Calculated properties

At the transition-state theory on RPBE with PBEsol's prefactor level, a single Pb atom adsorbed on Ru(10-10) (remark: the same calculation in r2SCAN+rVV10 missed its lab check on barriers; the program warned about an electronic state; the slab's magnetism may be an artefact) shows an adatom hop rate per path along the second-easiest diffusion direction at 25 °C of 0.0079 s⁻¹, an adatom hop rate per path along the second-easiest diffusion direction at 100 °C of 5.7 s⁻¹, an adatom hop rate per path along the second-easiest diffusion direction at 250 °C of 10000 s⁻¹ and an adatom hop rate per path along the second-easiest diffusion direction at 400 °C of 650000 s⁻¹. At the harmonic transition-state theory on rev-vdW-DF2 level, the splitting of adsorbed MoOCl4 into adsorbed MoOCl3 and one Cl adatom on the Si-terminated (112) face of tetragonal MoSi2 precovered with chlorine at an areal density of 6.5 atoms/nm² (slab cell with a surface area of 1.24 nm²) (remark: this method missed its lab check on clean surfaces' barriers; the surface itself rearranges; the layer rearranges into a higher form than its reference, and a lower one may exist; an adsorbed state may be short-lived; the saddle has no imaginary mode on a rigid slab; may include a further rebuilding of the surface; may be too fast, as any rise to the separated fragments isn't counted) shows a log10 kf(200 °C) in s⁻¹ of 3.2, a log10 kf(300 °C) in s⁻¹ of 4.4 and a log10 kf(400 °C) in s⁻¹ of 5.3.